Task: estimate the r2SCAN+rVV10 result for the band of the Si-O stretch of O bonded to Hf and Si (mixed with the Hf-O stretch of O bonded to Hf and Si; one mode per cell) at the reacting site before the step O-HfCl3* + iPrOH → O-HfCl2(OiPr)* + HCl (earlier: HfCl4 binds at O-H and loses Cl as HCl) on α-cristobalite SiO2(101) with 4.9 single silanols per nm² (1.6 nm² cell) (remark: not checked against measurements).
Answer: infrared intensity (per cell, field normal to the surface) 360 km/mol